DFT results

With r2SCAN+rVV10, we obtain for the reaction Zr(NMe2)4 → Zr(NMe2)3* + NMe2* (dissociative adsorption) on bare monoclinic-phase ZrO₂(1̄11) (simulation box cross-sectional area: 1.33 nm2) (remark: other bonds change too; the saddle covers only a later part of the step) a TS bond length of the new Zr-O bond of 2.13 Å, a TS bond length of the new N-Zr bond of 2.33 Å and a saddle-point distance R(Zr···N) of the bond broken in the reaction of 2.84 Å.